orthorhombic HfV3O8 (Pmmm), (001) plane strained biaxially by +3% / PBEsol (remark: doubtful) / density of states within about 0.4 eV of the Fermi energy 0.578 states/eV per atom / spin polarisation in the vicinity of the Fermi level 97.63 % / ΔE vs. the undeformed cell 30.78 meV/atom
orthorhombic HfZrGe2Se8 (Pmm2), P = 7.5 GPa / PBEsol / lattice parameter a 3.503 Å / b lattice parameter 5.090 Å / cell length c 13.94 Å / mass per unit volume 6.994 g cm⁻³ / average nearest-neighbor distance ⟨dNN⟩ 2.527 Å / average nearest-neighbor distance at the 6-coordinate Ge site 2.559 Å